formula & space group & system & theory & remark & result \\
\hline
amorphous InGaZnO_x (In/Ga/Zn molar ratio 1/3/6) & - & Zn atom (bonded to 4 O; 2.78 Å from the defect) at interstitial H (charge -1; as a hydroxyl; nearest metals Ga at 2.3 Å, Zn at 2.3 Å, Zn at 2.6 Å, Zn at 2.7 Å and Zn at 2.8 Å) & r2SCAN meta-GGA & not checked against measurements; a learned potential made the glass; metals trap two of the electrons, and in HSE06 such forms are almost never as stable as charge +1; without the cell's charged background, about 0.2 eV higher per unit of positive charge; with the core hole its sign may differ & initial-state contribution to the Zn 1s binding energy shift from the average over Zn atoms in the defect-free film -0.24 eV; defect-induced initial-state shift in the Zn 1s binding energy of the same atom -0.16 eV \\
wurtzite gallium nitride & P6$_3$mc, hexagonal & silicon–nitrogen complex (Si$_\text{Ga}$–N$_\text{i}$), charge +1, spin 1/2, about Cs symmetry, nucleus: Ga with 4 N at 1.91 to 1.94 Å, 2.6 Å from the atom with the most spin & r²SCAN on HSE06 geometries & - & ⁶⁹Ga quadrupole coupling constant 32.7 MHz; atomic spin population (Voronoi partitioning) 0.024 electrons \\
an O vacancy with added H near the interface of Al2O3 on In0.5Ga0.5As(110) & - & 0.3 Å into the amorphous Al2O3 from interface 1, the upper (110) face of In0.5Ga0.5As against Al2O3 & HSE06 hybrid DFT & one site in one model; includes a wider rearrangement of the stack; the carrier is trapped on other atoms nearby; the passivant doesn't stay bonded at the defect; its depth differs with its charge; not checked against measurements & binding energy of H relative to a free H atom (positive if bound), charge state +1 before and after binding 3.02 eV \\
AlP:C (F-43m, [C] = 1.5×10²¹ cm⁻³, 6.25% of the Al sublattice) & - & periodic array of neutral dopants, at the undoped r2SCAN lattice, no spin-orbit coupling & TASK on r²SCAN geometries & not checked against measurements; other states lie between the host-like edges & calculated dopant-induced band-gap change ΔE$_g$ between host-derived band edges -0.095 eV \\
amorphous InZnO_x (In/Zn = 1/5) & - & O atom (bonded to 1 In and 3 Zn; 3.08 Å from the defect) at an O vacancy (charge +2; the missing O was bonded to 4 Zn; nearest metals Zn at 2.1 Å, Zn at 2.4 Å, Zn at 2.5 Å, Zn at 3.1 Å and Zn at 3.2 Å) & r2SCAN meta-GGA & not checked against measurements; a learned potential made the glass; includes a lasting rearrangement of the glass; without the cell's charged background, about 0.2 eV higher per unit of positive charge; with the core hole its sign may differ & initial-state contribution to the O 1s binding energy shift from the average over O atoms in the defect-free film 0.14 eV; defect-induced initial-state shift in the O 1s binding energy of the same atom -0.15 eV \\
ZrSi$_2$ (zirconium disilicide) & Cmcm, orthorhombic & carbon in an interstitial position (C$_\text{i}$), another low site, C next to 3 Si and 2 Zr, 1.83 Å from the nearest ideal Si site & r2SCAN meta-GGA & - & C vibrational energy ħω (lowest of three modes, frozen host lattice) 66 meV; C vibrational energy ħω (middle of three modes, frozen host lattice) 81 meV; highest of the three localised-mode energies of carbon (frozen host) 93 meV \\
amorphous Ga-Zn oxide (Ga:Zn = 1:1) & - & Ga atom (bonded to 4 O; 3.29 Å from the defect) at interstitial H (charge -1; as a hydroxyl; nearest metals Zn at 2.5 Å, Zn at 2.6 Å, Zn at 3.0 Å, Ga at 3.0 Å and Zn at 3.2 Å) & HSE06 on r²SCAN geometries & such values missed their lab check; a learned potential made the glass; metals trap two of the electrons & ⁷¹Ga quadrupolar coupling constant C_Q 7.5 MHz \\
amorphous InGaZnO_x (In/Ga/Zn molar ratio 1/2/1) & - & random O atom, defect-free & r²SCAN with half a core hole & such values missed their lab check; a learned potential made the glass & mean O K-edge onset energy of the 7 sites coordinated by 2 In and 1 Ga (at a cross section of 0.25 Mb, 1 eV broadening, aligned to the experimental ZnO peak) 531.77 eV; O K-edge XAS onset energy averaged over the 6 sites coordinated by 2 In, 1 Ga and 1 Zn (at a cross section of 0.25 Mb, broadened by 1 eV, aligned to the experimental ZnO peak) 532.04 eV; mean O K-edge onset energy of the 14 sites coordinated by 1 In and 2 Ga (at a cross section of 0.25 Mb, 1 eV broadening, aligned to the experimental ZnO peak) 532.39 eV; O K-edge XAS onset energy averaged over the 4 sites coordinated by 1 In, 2 Ga and 1 Zn (at a cross section of 0.25 Mb, broadened by 1 eV, aligned to the experimental ZnO peak) 532.68 eV; O K-edge XAS onset energy averaged over the 8 sites coordinated by 1 In, 1 Ga and 1 Zn (at a cross section of 0.25 Mb, broadened by 1 eV, aligned to the experimental ZnO peak) 531.83 eV; O K-edge XAS onset energy averaged over the 4 sites coordinated by 1 In, 1 Ga and 2 Zn (at a cross section of 0.25 Mb, broadened by 1 eV, aligned to the experimental ZnO peak) 532.29 eV \\
the aqueous cleavage of the Si-O bond of Si(OSiH3)3-OSiH3 (a cluster model of SiO2) by H2F3⁻ & - & 3 further explicit waters, etchant at 1 mol/L, associative path & ωB97M-V/C-PCM//B3LYP-D4 & this method missed its lab check & Gibbs free energy of the reactant complex relative to the separated reactants at 25 °C 42.8 kJ/mol; free energy of the Si–F bond-forming transition state TS1 relative to the isolated reactants at 25 °C 60.5 kJ/mol; free energy of intermediate 1 (adduct) at 25 °C with respect to the separated reactants 45.8 kJ/mol; TS2 free energy referenced to the free reactants (H-transfer step, T = 25 °C) 63.9 kJ/mol; Gibbs energy ΔG of the 2nd intermediate (addition complex) relative to the infinitely separated reactants at 25 °C 58.7 kJ/mol; TS3 free energy vs. free reactants (Si-O bond rupture, 25 °C) 59.1 kJ/mol \\
third intermediate in the aqueous cleavage of the Si-N bond of Si(NH2)(OH)2-N(SiH3)2 (a cluster model of silicon nitride) by two HF & - & 3 further explicit waters, etchant at 1 mol/L, its parts already together, associative path; at this point: adduct & B3LYP-D4/C-PCM & - & Si–N(leaving group) distance 1.813 Å \\
NH$_3$* + I* → NH$_2$* + HI* over Mo(321) at an I precoverage of 6.3 per nm² & - & 1.11 nm² cell & r²SCAN+rVV10//rev-vdW-DF2 & the same calculation in rev-vdW-DF2 missed its lab check on clean surfaces' barriers & activation barrier from reactants adsorbed at infinite separation 2.04 eV; ΔE$_{TS}$ relative to the clean surface (gas-phase reference for both) 1.59 eV \\
Si$_3$H$_8$* → SiH$_3$SiH$_2$SiH$_2$* + H* over RuSi(110) in the CsCl structure type, Ru/Si-terminated, carrying 2.1 TMM/nm² & - & 0.97 nm² cell, tmm: trimethylenemethane & rev-vdW-DF2 & this method missed its lab check on clean surfaces' barriers; the surface itself rearranges; an adsorbate has partly split & E$_a$,rev (from separately adsorbed products) 1.36 eV \\